* amorphous In-Ga-Zn oxide (In:Ga:Zn = 1:4:1), O atom (bonded to 2 Ga and 1 Zn; to 1 In and 2 Ga without the defect; 1.70 Å from the defect) at interstitial H (charge -1; as a hydroxyl; nearest metals Ga at 2.4 Å, In at 2.4 Å, Ga at 2.5 Å, Zn at 2.6 Å and Ga at 2.7 Å): DFT (r2SCAN) (remark: not checked against measurements; a learned potential made the glass; metals trap two of the electrons, and in HSE06 such forms are almost never as stable as charge +1; without the cell's charged background, about 0.2 eV higher per unit of positive charge; with the core hole its sign may differ) O 1s XPS binding energy shift (initial-state approximation) referenced to the mean of all O sites in the defect-free film -0.57 eV, initial-state O 1s core-level binding energy shift relative to the same atom in the defect-free structure -0.81 eV
* amorphous indium gallium zinc oxide with an atomic ratio of In:Ga:Zn = 2:3:1, O atom (bonded to 1 In, 1 Ga and 2 Zn; 3.73 Å from the defect) at an O vacancy holding one H (charge +1; as H on metal; the missing O was bonded to 1 In, 2 Ga and 1 Zn; nearest metals Ga at 1.8 Å, Zn at 2.2 Å, In at 2.4 Å, Ga at 3.1 Å and Zn at 3.5 Å): DFT (r2SCAN) (remark: not checked against measurements; a learned potential made the glass; includes a lasting rearrangement of the glass; without the cell's charged background, about 0.2 eV higher per unit of positive charge; with the core hole its sign may differ) O 1s XPS binding energy shift (initial-state approximation) referenced to the mean of all O sites in the defect-free film 0.22 eV, initial-state O 1s core-level binding energy shift relative to the same atom in the defect-free structure 0.03 eV
* amorphous indium gallium zinc oxide with an atomic ratio of In:Ga:Zn = 5:1:3, O atom (bonded to 4 In; to 3 In without the defect; 3.80 Å from the defect) at interstitial H (charge -1; as a hydroxyl; nearest metals In at 2.5 Å, In at 2.5 Å, Zn at 2.5 Å, In at 2.6 Å and In at 2.7 Å): DFT (r2SCAN) (remark: not checked against measurements; a learned potential made the glass; it may ionize in a larger cell; metals trap two of the electrons, and in HSE06 such forms are almost never as stable as charge +1; includes a lasting rearrangement of the glass; without the cell's charged background, about 0.2 eV higher per unit of positive charge; with the core hole its sign may differ) O 1s XPS binding energy shift (initial-state approximation) referenced to the mean of all O sites in the defect-free film -0.21 eV, initial-state O 1s core-level binding energy shift relative to the same atom in the defect-free structure 0.12 eV
* indium gallium oxide (amorphous, 1 In per 2 Ga), O atom (bonded to 2 In and 1 Ga; 2.91 Å from the defect) at interstitial H (charge +1; as a hydroxyl; nearest metals Ga at 2.5 Å, In at 2.6 Å, Ga at 2.6 Å, In at 2.7 Å and In at 2.9 Å): DFT (r2SCAN) (remark: not checked against measurements; a learned potential made the glass; without the cell's charged background, about 0.2 eV higher per unit of positive charge; with the core hole its sign may differ) O 1s XPS binding energy shift (initial-state approximation) referenced to the mean of all O sites in the defect-free film -0.11 eV, initial-state O 1s core-level binding energy shift relative to the same atom in the defect-free structure 0.01 eV
* amorphous indium gallium zinc oxide with an atomic ratio of In:Ga:Zn = 1:3:2, O atom (bonded to 2 Ga and 2 Zn; 2.84 Å from the defect) at an O vacancy holding two H (charge 0; as two H on metals; the missing O was bonded to 2 Ga and 2 Zn; nearest metals Zn at 1.9 Å, Ga at 2.0 Å, Ga at 2.1 Å, Zn at 2.4 Å and Zn at 3.4 Å): DFT (r2SCAN) (remark: not checked against measurements; a learned potential made the glass; with the core hole its sign may differ) O 1s XPS binding energy shift (initial-state approximation) referenced to the mean of all O sites in the defect-free film 0.49 eV, initial-state O 1s core-level binding energy shift relative to the same atom in the defect-free structure 0.08 eV
* gallium zinc oxide (amorphous, 2 Ga per 1 Zn), O atom (bonded to 2 Ga and 1 Zn; 3.42 Å from the defect) at interstitial H (charge +1; as a hydroxyl; nearest metals Ga at 2.3 Å, Zn at 2.6 Å, Zn at 2.6 Å, Ga at 3.0 Å and Zn at 3.3 Å): DFT (r2SCAN) (remark: not checked against measurements; a learned potential made the glass; without the cell's charged background, about 0.2 eV higher per unit of positive charge; with the core hole its sign may differ) O 1s XPS binding energy shift (initial-state approximation) referenced to the mean of all O sites in the defect-free film 0.12 eV, initial-state O 1s core-level binding energy shift relative to the same atom in the defect-free structure 0.01 eV
* amorphous indium gallium zinc oxide with an atomic ratio of In:Ga:Zn = 2:1:3, O atom (bonded to 2 In and 1 Zn; 3.38 Å from the defect) at an O vacancy (charge 0; the missing O was bonded to 2 In and 1 Zn; nearest metals In at 1.7 Å, In at 2.2 Å, Zn at 2.4 Å, In at 3.0 Å and In at 3.1 Å): DFT (r2SCAN) (remark: not checked against measurements; a learned potential made the glass; with the core hole its sign may differ) O 1s XPS binding energy shift (initial-state approximation) referenced to the mean of all O sites in the defect-free film -0.36 eV, initial-state O 1s core-level binding energy shift relative to the same atom in the defect-free structure 0.02 eV
* amorphous indium gallium zinc oxide with an atomic ratio of In:Ga:Zn = 3:2:1, O atom (bonded to 3 In and 1 Ga; 3.15 Å from the defect) at an O vacancy (charge +2; the missing O was bonded to 4 In; nearest metals In at 2.2 Å, In at 2.4 Å, In at 2.5 Å, In at 2.5 Å and In at 3.0 Å): DFT (r2SCAN) (remark: not checked against measurements; a learned potential made the glass; without the cell's charged background, about 0.2 eV higher per unit of positive charge; with the core hole its sign may differ) O 1s XPS binding energy shift (initial-state approximation) referenced to the mean of all O sites in the defect-free film -0.05 eV, initial-state O 1s core-level binding energy shift relative to the same atom in the defect-free structure -0.15 eV
* amorphous In-Ga oxide (In:Ga = 1:5), O atom (bonded to 1 In and 2 Ga; 3.26 Å from the defect) at interstitial H (charge -1; as a hydroxyl; nearest metals Ga at 2.4 Å, In at 2.6 Å, Ga at 2.7 Å, Ga at 2.9 Å and Ga at 2.9 Å): DFT (r2SCAN) (remark: not checked against measurements; a learned potential made the glass; metals trap two of the electrons, and in HSE06 such forms are almost never as stable as charge +1; without the cell's charged background, about 0.2 eV higher per unit of positive charge; with the core hole its sign may differ) O 1s XPS binding energy shift (initial-state approximation) referenced to the mean of all O sites in the defect-free film -0.05 eV, initial-state O 1s core-level binding energy shift relative to the same atom in the defect-free structure -0.02 eV
* indium gallium oxide (amorphous, 1 In per 1 Ga), O atom (bonded to 2 In and 1 Ga; 2.95 Å from the defect) at an O vacancy holding one H (charge +1; as H on metal; the missing O was bonded to 3 Ga; nearest metals Ga at 1.7 Å, Ga at 2.0 Å, Ga at 2.3 Å, Ga at 3.3 Å and In at 3.5 Å): DFT (r2SCAN) (remark: not checked against measurements; a learned potential made the glass; without the cell's charged background, about 0.2 eV higher per unit of positive charge; with the core hole its sign may differ) O 1s XPS binding energy shift (initial-state approximation) referenced to the mean of all O sites in the defect-free film -0.06 eV, initial-state O 1s core-level binding energy shift relative to the same atom in the defect-free structure 0.01 eV
* gallium zinc oxide (amorphous, 1 Ga per 2 Zn), O atom (bonded to 1 Ga and 3 Zn; 3.60 Å from the defect) at an O vacancy (charge 0; the missing O was bonded to 2 Ga and 1 Zn; nearest metals Zn at 1.5 Å, Ga at 1.9 Å, Ga at 2.4 Å, Zn at 3.2 Å and Zn at 3.4 Å): DFT (r2SCAN) (remark: not checked against measurements; a learned potential made the glass; with the core hole its sign may differ) O 1s XPS binding energy shift (initial-state approximation) referenced to the mean of all O sites in the defect-free film -0.48 eV, initial-state O 1s core-level binding energy shift relative to the same atom in the defect-free structure -0.38 eV
* amorphous InGaZnO<sub>4</sub> generated with a cooling rate of 3 K/ps, O atom (bonded to 1 In, 2 Ga and 1 Zn; 2.96 Å from the defect) at interstitial H (charge -1; as H on metal; nearest metals Zn at 1.6 Å, Ga at 1.7 Å, Zn at 3.0 Å, Ga at 3.2 Å and In at 3.3 Å): DFT (r2SCAN) (remark: not checked against measurements; a learned potential made the glass; usually not the lowest form at this charge; without the cell's charged background, about 0.2 eV higher per unit of positive charge; with the core hole its sign may differ) O 1s XPS binding energy shift (initial-state approximation) referenced to the mean of all O sites in the defect-free film 1.11 eV, initial-state O 1s core-level binding energy shift relative to the same atom in the defect-free structure 0.20 eV